Compound	System	Theory	Remark	Result
hydroxylated α-cristobalite SiO2(101) (4.9 OH/nm², single silanols)	etch step (*O)3TiF + HF(g) + H2O(g) → (*O)2TiF2···*OH + H2O(g) (HF adding across the Ti-O back bond, with H2O as the proton's relay; Ti in place of the reacting Si atom), supercell cross-section 1.63 nm²	HSE06-D3(BJ)//r2SCAN+rVV10 with a CCSD(T) cluster correction	not checked against measurements; a lower adsorbed state, with the proton already passed, may exist	energy change on co-adsorbing the two unreacted molecules (negative means bound) -1.38 eV
Si(111) whose top-layer Si atoms each carry one Br	etch step (*Si)2SiBr2 + HBr(g) → (*Si)SiBr3 + *SiH (HBr breaking the Si-Si back bond; once the site has reacted with 1 HBr), 1.15 nm^2 surface supercell	HSE06-D3(BJ)//r2SCAN+rVV10	r2SCAN+rVV10 missed its lab check on barriers; a barrierless path may exist; a higher saddle may lie on the way; includes the strain of a crowded layer; other bonds change too; the saddle covers only a later part of the step	energy barrier from the adsorbed state 0.89 eV; ETS − E_separated reactants 0.61 eV; maximum energy climb along the reaction path, from any state to a later one 0.89 eV
electron-induced fragmentation of gas-phase SiS into S⁺, a neutral silicon atom and 2 outgoing electrons	-	B2GP-PLYP-D3(BJ)//ωB97X-D3(BJ)	not checked against measurements	thermochemical threshold at 0 K 16.45 eV
CH2N on Ru(10-15)	-	RPBE//rev-vdW-DF2	the same calculation in rev-vdW-DF2 missed its lab check	formation energy referenced to gas-phase CH4, NH3 and H2 1.40 eV
polar orthorhombic ZrO2 with Ce substituting for 6.25% of the cations	(001)-oriented film, ε = -3% (biaxial), one Zr30Ce2O64 special quasirandom structure, monodomain, x1 along the long cell axis, x3 along P referenced to fluorite	LDA	not checked against measurements	elastic constant C11 463 GPa; elastic constant C22 389 GPa; elastic constant C33 426 GPa; elastic constant C23 166 GPa; elastic constant C13 165 GPa; elastic constant C12 228 GPa
individual Mn atom on an uncovered TiN(100) substrate	-	transition-state theory on r2SCAN+rVV10	this method missed its lab check on barriers	site-to-site jump frequency per path along the easiest direction at 25 °C 5.4e+07 s⁻¹; site-to-site jump frequency per path along the easiest direction at 100 °C 4.3e+08 s⁻¹; site-to-site jump frequency per path along the easiest direction at 250 °C 4.5e+09 s⁻¹; site-to-site jump frequency per path along the easiest direction at 400 °C 1.7e+10 s⁻¹
a-In–Ga–Zn–O with cation ratio In:Ga:Zn = 1:3:6	H atom (neighbours In at 1.76 Å (which has 4 O), Zn at 1.91 Å (4 O); nearest O at 2.34 and 2.77 Å) at an O vacancy holding one H (charge 0; as H on metal; the missing O was bonded to 1 In and 2 Zn; nearest metals Zn at 1.8 Å, In at 2.2 Å, Zn at 2.5 Å, Zn at 2.8 Å and Zn at 3.0 Å)	r2SCAN	not checked against measurements; a learned potential made the glass; it may ionize in a larger cell; this form is never the stable one in HSE06	¹H isotropic hyperfine parameter a 10.1 MHz; smallest-magnitude principal value of the ¹H hyperfine tensor 8.6 MHz; ¹H A-tensor principal value (middle by absolute value) 9.2 MHz; largest-magnitude principal value of the ¹H hyperfine tensor 12.5 MHz
Ge_Ga-H complex near the a-Al2O3/a-InGaZnO4 interface	2.2 Å deep in a-InGaZnO4, measured from interface 1	r2SCAN	one site in one model; not checked against measurements	E_bind of H (isolated-atom reference, positive = stable against loss of the atom), EF at the amorphous InGaZnO4 VBM 4.71 eV; energy released on binding a free H atom, with the Fermi level at mid-gap of amorphous InGaZnO4 3.96 eV; energy required to remove the H atom to a free atom, with the Fermi level at the CBM of amorphous InGaZnO4 3.20 eV
a-InGaO (In:Ga = 1:1)	O atom (bonded to 2 In and 1 Ga; 3.19 Å from the defect) at an O vacancy (charge +2; the missing O was bonded to 2 In and 1 Ga; nearest metals In at 2.2 Å, In at 2.2 Å, Ga at 2.3 Å, Ga at 3.5 Å and Ga at 3.5 Å)	r2SCAN	such values missed their lab check; a learned potential made the glass	¹⁷O quadrupole coupling constant (C_Q) 5.64 MHz; EFG asymmetry parameter η 0.33
AlCl on the bare copper (111) surface	molecular adsorbate, areal density 1.14 nm⁻²	RPBE	the same calculation in r2SCAN+rVV10 missed its lab check	ΔE_ads (negative means binding) -1.77 eV
one boron atom on free-standing single-layer hexagonal BN containing a single nitrogen vacancy	saddle-point configuration for permeation, upper denotes one of the optimized defect's two different faces	r2SCAN+rVV10	changing places with one of the sheet's atoms may be far easier	total m_spin 0.00 Bohr magnetons
a-In–Ga–Zn–O with cation ratio In:Ga:Zn = 2:1:3	interstitial H (charge 0; as H on metal; nearest metals Zn at 1.6 Å, Zn at 1.7 Å, Zn at 1.9 Å, Zn at 3.2 Å and Zn at 3.2 Å)	LAK on r2SCAN geometries	not checked against measurements; a learned potential made the glass; the structure isn't a minimum in HSE06; this form is never the stable one in HSE06	standard deviation σ of the entire In, Ga and H hyperfine pattern in ESR 11.9 mT; standard deviation of the full EPR spectrum due to In, Ga and H hyperfine splittings excluding the largest-contributing nucleus 9.1 mT; effective fraction of the ~160-atom cell over which the spin is delocalised (participation ratio) 0.073